Computed values

Ni3(PO4)2 (R-3m) by r2SCAN+U → ρ_calc 4.86 g/cm3, ΔE vs. competing phases 53 meV per atom
KNdTc2O6 (R32) by DFT-r2SCAN → ρ_calc 6.48 g/cm3, ΔE vs. competing phases 0 meV per atom
PtSn3O5 (P-3m1) by r2SCAN+rVV10 → ρ_calc 8.36 g/cm3, ΔE vs. competing phases 298 meV per atom, cohesion energy 4.83 eV/atom, N(EF) 0.07 per eV per atom
HfCu23Al8 (Fm-3m) by DFT-r2SCAN → ρ_calc 7.70 g/cm3, ΔE vs. competing phases 73 meV per atom, cohesion energy 4.05 eV/atom, N(EF) 0.39 per eV per atom